Computed values

gas-phase dissociation TeMe(SMe) → Te(SMe) + CH3; ωB97M-V//ωB97X-D3(BJ) (remark: not checked against measurements); BDE at 0 K 2.14 eV
the gas-phase dissociation CrO2Me2 → CrO2Me + CH3; B2GP-PLYP-D3(BJ)//ωB97X-D3(BJ) (remark: not checked against measurements; the double hybrid and the other functionals disagree; spin-contaminated); BDE at 0 K 4.50 eV